Computed values

1. chlorine-modified Y₂O₃(111) (bixbyite, bare starting surface, 3.1 substitutions/nm², each replacing one O with 2 Cl), surface unit cell of 1.94 nm²: r2SCAN+rVV10 (remark: a rebuilt layer, which a real surface needn't reach; from a provisional projection) mean ICOHP per Cl–Y bond, added Cl with 3 Y neighbours -2.44 eV, mean ICOBI per Cl–Y bond, added Cl with 3 Y neighbours 0.35